First-principles data

amorphous SiO₂ with a methylated surface, used as a model of SiOCH, having 2.8 Si-CH₃ and 1.4 OH per square nanometer, RuO4 adsorbed on a full inhibitor layer of butyltrihydroxysilane (bound by Si(nBu)(OH)3 → SiC4H11O3* + H*; 2.8 per nm²), A = 1.45 nm² per cell by HSE06-D3(BJ)//r2SCAN+rVV10 (remark: not checked against measurements; one patch of a glass that a learned potential made; the slab may have a lower form) -> molecular adsorption energy (negative if bound) -0.50 eV